DFT results

Formula; Case; Method; Remark; Result
gas-phase dissociative ionization e⁻ + MgCp(iPr) → MgCp⁺ + iPr + 2 e⁻; -; r2SCAN-D4//ωB97X-D3(BJ); not checked against measurements; thermodynamic threshold (T = 0 K) 8.50 eV
slab model of the antipolar orthorhombic Pbca Hf₀.₅Zr₀.₅O₂ (100) surface (free-standing, 6 cation layers); 10.0 × 5.2 × 5.1 Å cell setting, Hf/Zr ordered in alternate layers, 2 excess O bound as peroxide per 27 Å² of each surface; r2SCAN+rVV10; not checked against measurements; "surface stress along the 5.06 Å cell edge (tensile positive) -1.80 N/m; τ_⊥ (surface stress normal to the 5.06 Å cell edge, tension positive) -0.23 N/m; unsigned shear surface stress along the cell's 5.06 Å side 0.00 N/m"